First-principles data

1. potassium thallium iodide (K2TlI3) (space group Immm): r2SCAN+rVV10 NN K–I separation 3.49 angstrom, NN Tl–I separation 3.49 angstrom